an isolated pair of neutral Ne and Nb atoms, lowest electronic state found; scalar-relativistic r²SCAN; energy of the next electron configuration found above the lowest (2.2 Å apart): 0.60 eV; energy of the next electron configuration found above the lowest (2.4 Å apart): 0.39 eV; energy of the next electron configuration found above the lowest (2.6 Å apart): 0.25 eV
neutral Be atom interacting with a neutral Os atom in vacuum, lowest electronic state identified; scalar-relativistic r²SCAN; energy of the next electron configuration found above the lowest (0.9 Å apart): 0.75 eV; energy of the next electron configuration found above the lowest (1 Å apart): 0.08 eV; energy of the next electron configuration found above the lowest (1.2 Å apart): 0.78 eV; energy of the next electron configuration found above the lowest (1.3 Å apart): 0.16 eV; energy of the next electron configuration found above the lowest (1.4 Å apart): 0.63 eV; energy of the next electron configuration found above the lowest (1.5 Å apart): 0.74 eV
an isolated pair of neutral Ga and Y atoms, lowest electronic state found; scalar-relativistic r²SCAN; energy of the next electron configuration found above the lowest (1.2 Å apart): 0.73 eV; energy of the next electron configuration found above the lowest (1.3 Å apart): 0.83 eV; energy of the next electron configuration found above the lowest (1.4 Å apart): 0.80 eV; energy of the next electron configuration found above the lowest (1.5 Å apart): 0.68 eV; energy of the next electron configuration found above the lowest (1.6 Å apart): 0.51 eV; energy of the next electron configuration found above the lowest (1.8 Å apart): 0.09 eV
neutral Nb atom interacting with a neutral W atom in vacuum, lowest electronic state identified; scalar-relativistic r²SCAN; energy of the next electron configuration found above the lowest (0.35 Å apart): 0.27 eV; energy of the next electron configuration found above the lowest (0.4 Å apart): 0.96 eV; energy of the next electron configuration found above the lowest (0.45 Å apart): 0.11 eV; energy of the next electron configuration found above the lowest (0.5 Å apart): 0.07 eV; energy of the next electron configuration found above the lowest (0.6 Å apart): 0.23 eV; energy of the next electron configuration found above the lowest (0.7 Å apart): 0.45 eV
neutral Rh atom interacting with a neutral Cd atom in vacuum, lowest electronic state identified; scalar-relativistic r²SCAN; energy of the next electron configuration found above the lowest (0.35 Å apart): 0.15 eV; energy of the next electron configuration found above the lowest (0.4 Å apart): 0.36 eV; energy of the next electron configuration found above the lowest (0.45 Å apart): 0.31 eV; energy of the next electron configuration found above the lowest (0.5 Å apart): 0.90 eV; energy of the next electron configuration found above the lowest (0.9 Å apart): 0.82 eV; energy of the next electron configuration found above the lowest (1 Å apart): 0.38 eV
neutral Cl atom interacting with a neutral Pt atom in vacuum, lowest electronic state identified; scalar-relativistic r²SCAN; energy of the next electron configuration found above the lowest (1 Å apart): 0.66 eV; energy of the next electron configuration found above the lowest (1.8 Å apart): 0.85 eV; energy of the next electron configuration found above the lowest (2 Å apart): 0.37 eV
neutral Ca atom interacting with a neutral Ba atom in vacuum, lowest electronic state identified; scalar-relativistic r²SCAN; energy of the next electron configuration found above the lowest (1.4 Å apart): 0.02 eV; energy of the next electron configuration found above the lowest (1.5 Å apart): 0.03 eV; energy of the next electron configuration found above the lowest (1.8 Å apart): 0.29 eV; energy of the next electron configuration found above the lowest (2 Å apart): 0.62 eV; energy of the next electron configuration found above the lowest (2.2 Å apart): 0.78 eV; energy of the next electron configuration found above the lowest (2.4 Å apart): 0.58 eV
neutral Cl atom interacting with a neutral Hg atom in vacuum, lowest electronic state identified; scalar-relativistic r²SCAN; energy of the next electron configuration found above the lowest (0.3 Å apart): 0.26 eV; energy of the next electron configuration found above the lowest (0.35 Å apart): 0.10 eV; energy of the next electron configuration found above the lowest (0.4 Å apart): 0.10 eV; energy of the next electron configuration found above the lowest (0.45 Å apart): 0.67 eV; energy of the next electron configuration found above the lowest (0.5 Å apart): 0.71 eV; energy of the next electron configuration found above the lowest (0.6 Å apart): 0.18 eV
neutral Al atom interacting with a neutral Mn atom in vacuum, lowest electronic state identified; scalar-relativistic r²SCAN; energy of the next electron configuration found above the lowest (0.3 Å apart): 0.36 eV; energy of the next electron configuration found above the lowest (0.35 Å apart): 0.91 eV; energy of the next electron configuration found above the lowest (0.8 Å apart): 0.34 eV; energy of the next electron configuration found above the lowest (0.9 Å apart): 0.28 eV; energy of the next electron configuration found above the lowest (1 Å apart): 0.81 eV; energy of the next electron configuration found above the lowest (1.1 Å apart): 0.65 eV
neutral Fe atom interacting with a neutral Sr atom in vacuum, lowest electronic state identified; scalar-relativistic r²SCAN; energy of the next electron configuration found above the lowest (0.3 Å apart): 0.99 eV; energy of the next electron configuration found above the lowest (0.35 Å apart): 0.48 eV; energy of the next electron configuration found above the lowest (0.45 Å apart): 0.34 eV; energy of the next electron configuration found above the lowest (0.5 Å apart): 0.31 eV; energy of the next electron configuration found above the lowest (0.6 Å apart): 0.55 eV; energy of the next electron configuration found above the lowest (0.7 Å apart): 0.04 eV
neutral Ca atom interacting with a neutral Hf atom in vacuum, lowest electronic state identified; scalar-relativistic r²SCAN; energy of the next electron configuration found above the lowest (0.3 Å apart): 0.55 eV; energy of the next electron configuration found above the lowest (0.35 Å apart): 0.30 eV; energy of the next electron configuration found above the lowest (0.5 Å apart): 0.98 eV; energy of the next electron configuration found above the lowest (0.6 Å apart): 0.71 eV; energy of the next electron configuration found above the lowest (0.7 Å apart): 0.56 eV; energy of the next electron configuration found above the lowest (0.8 Å apart): 0.89 eV
neutral Na atom interacting with a neutral Ba atom in vacuum, lowest electronic state identified; scalar-relativistic r²SCAN; energy of the next electron configuration found above the lowest (0.5 Å apart): 0.15 eV; energy of the next electron configuration found above the lowest (0.6 Å apart): 0.38 eV; energy of the next electron configuration found above the lowest (0.7 Å apart): 0.06 eV; energy of the next electron configuration found above the lowest (0.8 Å apart): 0.01 eV; energy of the next electron configuration found above the lowest (0.9 Å apart): 0.07 eV; energy of the next electron configuration found above the lowest (1 Å apart): 0.04 eV
neutral Mo atom interacting with a neutral Cd atom in vacuum, lowest electronic state identified; scalar-relativistic r²SCAN; energy of the next electron configuration found above the lowest (1.1 Å apart): 0.83 eV; energy of the next electron configuration found above the lowest (1.2 Å apart): 0.54 eV; energy of the next electron configuration found above the lowest (1.3 Å apart): 0.03 eV; energy of the next electron configuration found above the lowest (1.4 Å apart): 0.31 eV; energy of the next electron configuration found above the lowest (1.5 Å apart): 0.13 eV; energy of the next electron configuration found above the lowest (1.6 Å apart): 0.55 eV
neutral Rh atom interacting with a neutral Lu atom in vacuum, lowest electronic state identified; scalar-relativistic r²SCAN; energy of the next electron configuration found above the lowest (0.9 Å apart): 0.14 eV; energy of the next electron configuration found above the lowest (1 Å apart): 0.27 eV; energy of the next electron configuration found above the lowest (1.1 Å apart): 0.40 eV; energy of the next electron configuration found above the lowest (1.2 Å apart): 0.49 eV; energy of the next electron configuration found above the lowest (1.3 Å apart): 0.52 eV; energy of the next electron configuration found above the lowest (1.4 Å apart): 0.60 eV
neutral O atom interacting with a neutral Zr atom in vacuum, lowest electronic state identified; scalar-relativistic r²SCAN; energy of the next electron configuration found above the lowest (0.7 Å apart): 0.80 eV; energy of the next electron configuration found above the lowest (0.8 Å apart): 0.47 eV; energy of the next electron configuration found above the lowest (0.9 Å apart): 0.25 eV; energy of the next electron configuration found above the lowest (1 Å apart): 0.76 eV; energy of the next electron configuration found above the lowest (1.1 Å apart): 1 eV; energy of the next electron configuration found above the lowest (1.2 Å apart): 0.69 eV
neutral Ge atom interacting with a neutral Pt atom in vacuum, lowest electronic state identified; scalar-relativistic r²SCAN; energy of the next electron configuration found above the lowest (0.4 Å apart): 0.88 eV; energy of the next electron configuration found above the lowest (0.8 Å apart): 0.97 eV; energy of the next electron configuration found above the lowest (0.9 Å apart): 0.93 eV; energy of the next electron configuration found above the lowest (1 Å apart): 0.91 eV; energy of the next electron configuration found above the lowest (1.1 Å apart): 0.76 eV; energy of the next electron configuration found above the lowest (1.2 Å apart): 0.28 eV
an isolated pair of neutral Zn and Cs atoms, lowest electronic state found; scalar-relativistic r²SCAN; energy of the next electron configuration found above the lowest (2 Å apart): 0.74 eV; energy of the next electron configuration found above the lowest (2.2 Å apart): 0.59 eV; energy of the next electron configuration found above the lowest (2.4 Å apart): 0.44 eV; energy of the next electron configuration found above the lowest (2.6 Å apart): 0.28 eV; energy of the next electron configuration found above the lowest (2.8 Å apart): 0.10 eV; energy of the next electron configuration found above the lowest (3 Å apart): 0.07 eV
neutral Co atom interacting with a neutral Pt atom in vacuum, lowest electronic state identified; scalar-relativistic r²SCAN; energy of the next electron configuration found above the lowest (0.6 Å apart): 0.05 eV; energy of the next electron configuration found above the lowest (0.7 Å apart): 0.39 eV; energy of the next electron configuration found above the lowest (0.8 Å apart): 0.53 eV; energy of the next electron configuration found above the lowest (0.9 Å apart): 0.70 eV; energy of the next electron configuration found above the lowest (1 Å apart): 0.87 eV; energy of the next electron configuration found above the lowest (1.1 Å apart): 0.96 eV
an isolated pair of neutral Ca and Cr atoms, lowest electronic state found; scalar-relativistic r²SCAN; energy of the next electron configuration found above the lowest (1.5 Å apart): 0.27 eV; energy of the next electron configuration found above the lowest (1.6 Å apart): 0.14 eV; energy of the next electron configuration found above the lowest (1.8 Å apart): 0.65 eV; energy of the next electron configuration found above the lowest (2 Å apart): 0.37 eV; energy of the next electron configuration found above the lowest (2.2 Å apart): 0.07 eV; energy of the next electron configuration found above the lowest (2.4 Å apart): 0.43 eV
neutral In atom interacting with a neutral Hf atom in vacuum, lowest electronic state identified; scalar-relativistic r²SCAN; energy of the next electron configuration found above the lowest (0.4 Å apart): 0.15 eV; energy of the next electron configuration found above the lowest (0.45 Å apart): 0.54 eV; energy of the next electron configuration found above the lowest (0.5 Å apart): 0.44 eV; energy of the next electron configuration found above the lowest (0.6 Å apart): 0.02 eV; energy of the next electron configuration found above the lowest (0.7 Å apart): 0.51 eV; energy of the next electron configuration found above the lowest (0.8 Å apart): 0.16 eV
an isolated pair of neutral Ga and Pd atoms, lowest electronic state found; scalar-relativistic r²SCAN; energy of the next electron configuration found above the lowest (1.1 Å apart): 0.05 eV; energy of the next electron configuration found above the lowest (1.2 Å apart): 0.60 eV; energy of the next electron configuration found above the lowest (1.3 Å apart): 0.83 eV; energy of the next electron configuration found above the lowest (1.4 Å apart): 0.99 eV
an isolated pair of neutral Rh and Te atoms, lowest electronic state found; scalar-relativistic r²SCAN; energy of the next electron configuration found above the lowest (0.35 Å apart): 0.34 eV; energy of the next electron configuration found above the lowest (0.45 Å apart): 0.56 eV; energy of the next electron configuration found above the lowest (0.5 Å apart): 0.24 eV; energy of the next electron configuration found above the lowest (0.6 Å apart): 0.62 eV; energy of the next electron configuration found above the lowest (0.7 Å apart): 0.27 eV; energy of the next electron configuration found above the lowest (0.8 Å apart): 0.74 eV
neutral Ge atom interacting with a neutral Ba atom in vacuum, lowest electronic state identified; scalar-relativistic r²SCAN; energy of the next electron configuration found above the lowest (0.3 Å apart): 0.19 eV; energy of the next electron configuration found above the lowest (0.4 Å apart): 0.96 eV; energy of the next electron configuration found above the lowest (0.45 Å apart): 0.69 eV; energy of the next electron configuration found above the lowest (0.5 Å apart): 0.53 eV; energy of the next electron configuration found above the lowest (0.6 Å apart): 0.59 eV; energy of the next electron configuration found above the lowest (0.8 Å apart): 0.73 eV
neutral Fe atom interacting with a neutral Te atom in vacuum, lowest electronic state identified; scalar-relativistic r²SCAN; energy of the next electron configuration found above the lowest (1 Å apart): 0.11 eV; energy of the next electron configuration found above the lowest (1.1 Å apart): 0.84 eV; energy of the next electron configuration found above the lowest (1.2 Å apart): 0.87 eV; energy of the next electron configuration found above the lowest (1.3 Å apart): 0.76 eV; energy of the next electron configuration found above the lowest (1.4 Å apart): 0.18 eV; energy of the next electron configuration found above the lowest (1.5 Å apart): 0.02 eV